DFT results

1. KYF4 [Cmcm]: r2SCAN meta-GGA net magnetization 0.0 μ_B/atom
2. ThIn [Pm-3m]: r2SCAN meta-GGA net magnetization 0.3 μ_B/atom
3. NaEuAu5Si3 [P4mm]: r2SCAN meta-GGA net magnetization 0.7 μ_B/atom
4. B2 CsI: r²SCAN+rVV10 net magnetization 0.0 μ_B/atom
5. FeOsO4 [Cmmm]: r2SCAN meta-GGA net magnetization 0.4 μ_B/atom
6. Mn2FeO6 [P2]: r²SCAN+U (remark: the magnetic order is undecided) net magnetization 0.1 μ_B/atom
7. CdF2 [I4_1/amd]: r²SCAN+D4 net magnetization 0.0 μ_B/atom
8. KCuF2 [I4_1/amd]: r2SCAN meta-GGA net magnetization 0.0 μ_B/atom
9. ScMnCu [P4_122]: r2SCAN meta-GGA net magnetization 0.0 μ_B/atom
10. Ra3(PO4)2 [R-3m]: r2SCAN meta-GGA net magnetization 0.0 μ_B/atom
11. KPbAs [P63mc]: DFT (PBE) net magnetization 0.0 μ_B/atom
12. Ba3SnS4 [R3m]: r²SCAN+rVV10 net magnetization 0.0 μ_B/atom
13. LaYGe3 [C222_1]: r2SCAN meta-GGA net magnetization 0.0 μ_B/atom
14. Pb3UO6 [P21/c]: r²SCAN+rVV10 net magnetization 0.0 μ_B/atom
15. AcPd2Bi [Fm-3m]: r2SCAN meta-GGA net magnetization 0.0 μ_B/atom
16. NaCaFe4P4 [P4/mmm]: r²SCAN+rVV10 net magnetization 0.0 μ_B/atom
17. NaCoTiO4 [P2_1/m]: r2SCAN meta-GGA net magnetization 0.0 μ_B/atom
18. KMnI4 [R-3]: DFT (PBE) net magnetization 0.7 μ_B/atom
19. P [I4/mmm]: optB86b-vdW net magnetization 0.0 μ_B/atom
20. FeV2O6 [C2/c]: r²SCAN+U net magnetization 0.0 μ_B/atom
21. tetragonal KN3 [I4/mcm]: r²SCAN+rVV10 net magnetization 0.0 μ_B/atom
22. Ce3NbP5 [P63/mcm]: DFT (PBE) net magnetization 0.0 μ_B/atom
23. La3Pt3PbBi3 [R3c]: r2SCAN meta-GGA net magnetization 0.0 μ_B/atom
24. MgBe2(PO4)2 [C2]: HSE06 hybrid DFT net magnetization 0.0 μ_B/atom